At the PBEsol level, Br2Cl2I4KRb3 (P1) shows a mean distance from K to its 5 nearest neighbours of 3.305 Å.
According to PBEsol, BrClI2KRb (P1) has a mean distance from K to its 5 nearest neighbours of 3.263 Å.
According to r2SCAN, CK2N4Na2Si (Cm) has a mean distance from K to its 5 nearest neighbours of 2.780 Å and a mean distance from Na to its 5 nearest neighbours of 2.779 Å.